Relaxed structures from a DFT study of As on Mo's site in free-standing monolayer 2H-MoS2

They can include metastable forms and reference structures, such as a clean host or a free molecule. Learned potentials proposed many of the starting structures, and made any amorphous part.

A slab (AsMo35S72, charge -2, net moment 1 μB), relaxed in rev-vdW-DF2:
108
Lattice="19.0201 0 0 -9.5101 16.4719 0 0 0 19" pbc="T T F"
S 3.167 1.828 7.947
S 6.343 1.826 7.936
S 9.51 1.828 7.934
S 12.678 1.826 7.935
S 15.855 1.828 7.947
S 0 1.94 7.93
S -1.59 4.626 7.921
S 1.591 4.626 7.922
S 4.753 4.58 7.936
S 7.924 4.575 7.935
S 11.096 4.575 7.934
S 14.268 4.58 7.935
S -3.168 7.337 7.928
S 0 7.345 7.928
S 3.168 7.336 7.928
S 6.338 7.322 7.934
S 9.51 7.322 7.934
S 12.683 7.322 7.934
S -4.74 10.06 7.928
S -1.579 10.069 7.928
S 1.58 10.069 7.928
S 4.741 10.06 7.928
S 7.92 10.066 7.935
S 11.1 10.066 7.935
S -6.298 12.782 7.921
S -3.149 12.8 7.928
S 0 12.805 7.928
S 3.15 12.8 7.928
S 6.299 12.781 7.921
S 9.51 12.817 7.947
S -7.831 15.502 7.93
S -4.709 15.537 7.921
S -1.572 15.548 7.928
S 1.572 15.548 7.928
S 4.709 15.536 7.921
S 7.832 15.503 7.932
As 0.002 0.001 9.5
Mo 4.758 2.747 9.5
Mo 7.927 2.743 9.5
Mo 11.094 2.743 9.5
Mo 14.263 2.747 9.5
Mo -1.612 2.827 9.5
Mo 1.613 2.825 9.5
Mo -3.168 5.52 9.5
Mo 0 5.527 9.5
Mo 3.169 5.52 9.5
Mo 6.34 5.493 9.5
Mo 9.51 5.491 9.5
Mo 12.681 5.493 9.5
Mo -4.749 8.239 9.5
Mo 4.75 8.239 9.5
Mo 7.923 8.236 9.5
Mo 11.098 8.236 9.5
Mo -1.584 8.25 9.5
Mo 1.584 8.25 9.5
Mo -6.313 10.968 9.5
Mo -3.157 10.975 9.5
Mo 0 10.981 9.5
Mo 3.157 10.975 9.5
Mo 6.314 10.967 9.5
Mo 9.51 10.979 9.5
Mo -7.868 13.663 9.5
Mo -4.723 13.708 9.5
Mo -1.573 13.719 9.5
Mo 1.573 13.719 9.5
Mo 4.724 13.708 9.5
Mo 7.869 13.663 9.5
Mo -6.257 16.456 9.5
Mo -3.145 16.456 9.5
Mo 0 16.466 9.5
Mo 3.145 16.456 9.5
Mo 6.257 16.455 9.5
S 3.167 1.828 11.053
S 6.343 1.826 11.065
S 9.511 1.828 11.067
S 12.678 1.826 11.065
S 15.855 1.828 11.053
S 0 1.939 11.07
S -1.59 4.626 11.079
S 1.591 4.626 11.079
S 4.753 4.58 11.065
S 7.925 4.575 11.066
S 11.096 4.575 11.066
S 14.268 4.58 11.065
S -3.168 7.337 11.072
S 0 7.345 11.072
S 3.168 7.336 11.072
S 6.338 7.322 11.067
S 9.51 7.322 11.066
S 12.683 7.322 11.067
S -4.74 10.06 11.072
S -1.579 10.069 11.073
S 1.58 10.069 11.073
S 4.741 10.06 11.072
S 7.92 10.066 11.065
S 11.1 10.066 11.065
S -6.299 12.782 11.079
S -3.149 12.8 11.072
S 0 12.805 11.073
S 3.15 12.8 11.072
S 6.299 12.781 11.079
S 9.51 12.817 11.053
S -7.831 15.502 11.07
S -4.709 15.536 11.079
S -1.572 15.548 11.072
S 1.573 15.548 11.072
S 4.709 15.536 11.079
S 7.832 15.503 11.068
